Simulation summary

| Crystal | Symmetry | Functional | Lowest optical phonon at the zone centre (negative if imaginary) [cm⁻¹] |
|---|---|---|---|
| TaCo₃B₂ | P6/mmm | PET-OMat-S (machine-learned potential) | 83.78 |
| Ta₂Zn | Fmmm | MACE-MPA-0 (machine-learned potential) | 52.98 |